Formula & Symmetry & System & Method & Remark & Result \\
\hline
atomic F adsorbed on TiN(111), with a full layer of O in the places of the next N & - & coverage 1.08 per nm² & vdW-DF2 & an idealized termination; a bond of the surface opens & shortest bond from adsorbate F to surface Ti 1.79 Å \\
gallium(III) nitride & - & fluorine-oxygen pair (F_N–O_N), most favourable atomic arrangement for each defect charge & DFT-HSE06 & the pair may not be bound; not checked against measurements & ΔEf (q = +3, EF = E_VBM) at a hydrostatic volume change ΔV/V0 = -1.5% 165 meV; ΔEf (q = +3, EF = E_VBM) at a hydrostatic volume change ΔV/V0 = +1.5% -165 meV; formation energy at -2% (001) biaxial strain relative to the unstrained crystal, charge state +3, Fermi level at the valence band maximum 530 meV; formation energy at +2% (001) biaxial strain relative to the unstrained crystal, charge state +3, Fermi level at the valence band maximum -150 meV; change in defect formation energy at -1% strain under uniaxial stress along [100] for charge state +3, most favorable orientation, Fermi level at the VBM 198 meV; change in defect formation energy at +1% strain under uniaxial stress along [100] for charge state +3, most favorable orientation, Fermi level at the VBM 11 meV \\
an isolated pair of neutral Ag and Lu atoms & - & lowest electronic state found, spin-unrestricted & scalar-relativistic r²SCAN & - & S² expectation value at an internuclear distance of 1.5 Å 2.01; S² expectation value at an internuclear distance of 1.6 Å 2.01; S² expectation value at an internuclear distance of 1.8 Å 0.00; S² expectation value at an internuclear distance of 2 Å 0.00; S² expectation value at an internuclear distance of 2.2 Å 0.00; S² expectation value at an internuclear distance of 2.4 Å 0.00 \\
copper & No. 225 & stretched along [111] with all other stress components relaxed to a constant 2 GPa hydrostatic tension, stress and strain in excess of their hydrostatic values & DFT-r2SCAN & - & relative change in volume ΔV/V0 under 1% tensile strain 0.5 %; relative change in volume ΔV/V0 under 2.5% tensile strain 1.3 %; relative change in volume ΔV/V0 under 5% tensile strain 2.8 %; relative change in volume ΔV/V0 under 7.5% tensile strain 4.4 %; relative change in volume ΔV/V0 under 10% tensile strain 6.1 % \\